First-principles data

Within r2SCAN meta-GGA, wurtzite GaN co-doped with Be (12.5% of cation sites) and Ti (12.5% of cation sites) (stress-free, one quasi-random Ga36Be6Ti6N48 cell, lowest unconstrained path found for polarization reversal in 48 formula units) (remark: not checked against measurements) is found to have a ferroelectric switching barrier of 86.5 meV per formula unit.
wurtzite GaN co-doped with Sr (4.17% of cation sites) and Si (4.17% of cation sites) (stress-free, one quasi-random Ga44Sr2Si2N48 cell, uniform polarization reversal through the layered hexagonal structure) was studied in HSE06 on r2SCAN+rVV10 geometries (remark: not checked against measurements), where its ferroelectric switching barrier equals 491.3 meV per formula unit.
Within HSE06 on r2SCAN+rVV10 geometries, vacancy-compensated La-doped Pca2₁ ZrO₂, La on 6.25% of cation sites and vacancies on 1.56% of O sites ((111) film at -2% biaxial strain, one quasi-random Zr30La2O63 cell, uniform polarization reversal with oxygen crossing the cation planes, through Pbcm) (remark: not checked against measurements) is found to have a ferroelectric switching barrier of 144.6 meV per formula unit.
Within HSE06 on r2SCAN+rVV10 geometries, wurtzite AlN co-doped with In (16.7% of cation sites) and Y (16.7% of cation sites) (stress-free, one quasi-random Al32In8Y8N48 cell, lowest unconstrained path found for polarization reversal in 48 formula units) (remark: not checked against measurements) is found to have a ferroelectric switching barrier of 59.2 meV per formula unit.
Y,Mo-codoped polar orthorhombic Hf₀.₅Zr₀.₅O₂ (Pca2₁) with 12.5% Y and 6.25% Mo on the cation sites (stress-free, one quasi-random Hf13Zr13Y4Mo2O64 cell, uniform polarization reversal with the polar and spacer layers swapping roles) was studied in r2SCAN meta-GGA (remark: not checked against measurements), where its ferroelectric switching barrier equals 22.1 meV per formula unit, its energy of the polarization-reversed state with respect to the starting state, for a fixed dopant arrangement equals 4.0 meV per formula unit and its switched charge density along c divided by two (P_s) equals 43.8 μC/cm².
vacancy-compensated Sc-doped Pca2₁ HfO₂, Sc on 12.5% of cation sites and vacancies on 3.12% of O sites ((111) film at 0% biaxial strain, one quasi-random Hf28Sc4O62 cell, uniform polarization reversal through the tetragonal structure) was studied in DFT-LDA (remark: not checked against measurements; the tetragonal structure is distorted), where its ferroelectric switching barrier equals 45.0 meV per formula unit, its energy of the polarization-reversed state with respect to the starting state, for a fixed dopant arrangement equals 24.6 meV per formula unit and its switched charge density along c divided by two (P_s) equals 45.6 μC/cm².
Within DFT (PBEsol), wurtzite AlN with Li on 8.33% of the cation sites and Hf on 16.7% of the cation sites (stress-free, one quasi-random Al36Hf8Li4N48 cell, lowest unconstrained path found for polarization reversal in 48 formula units) (remark: not checked against measurements) is found to have a ferroelectric switching barrier of 64.6 meV per formula unit.
Within DFT-LDA, the polar o-phase of Hf₀.₅Zr₀.₅O₂ (Pca2₁) ((101) film at -3% biaxial strain, one quasi-random Hf16Zr16O64 cell, lowest unconstrained path found for polarization reversal in 32 formula units) (remark: not checked against measurements; the path passes a structure below both polar states; its saddle is one of uniform reversal) is found to have a ferroelectric switching barrier of 28.1 meV per formula unit.
polar Pca2₁ ZrO₂ with cation-site Sc and anion-site H fractions of 6.25% and 3.12% respectively (stress-free, one quasi-random Zr30Sc2O62H2 cell, uniform polarization reversal through the tetragonal structure) was studied in r2SCAN+rVV10 (remark: not checked against measurements), where its ferroelectric switching barrier equals 40.4 meV per formula unit, its energy of the polarization-reversed state with respect to the starting state, for a fixed dopant arrangement equals 6.0 meV per formula unit and its switched charge density along c divided by two (P_s) equals 51.0 μC/cm².
Within HSE06 on r2SCAN+rVV10 geometries, vacancy-compensated Tb-doped Pca2₁ Hf₀.₅Zr₀.₅O₂, Tb on 6.25% of cation sites and vacancies on 1.56% of O sites (stress-free, one quasi-random Hf15Zr15Tb2O63 cell, lowest unconstrained path found for polarization reversal in 32 formula units) (remark: not checked against measurements) is found to have a ferroelectric switching barrier of 40.1 meV per formula unit.
wurtzite GaN co-doped with Zn (25% of cation sites) and W (8.33% of cation sites) (stress-free, one quasi-random Ga32Zn12W4N48 cell, lowest unconstrained path found for polarization reversal in 48 formula units) was studied in DFT-LDA (remark: not checked against measurements), where its ferroelectric switching barrier equals 105.2 meV per formula unit.
wurtzite AlN co-doped with Sr (12.5% of cation sites) and Zr (12.5% of cation sites) (stress-free, one quasi-random Al36Sr6Zr6N48 cell, lowest unconstrained path found for polarization reversal in 48 formula units) was studied in HSE06 on r2SCAN+rVV10 geometries (remark: not checked against measurements), where its ferroelectric switching barrier equals 37.4 meV per formula unit.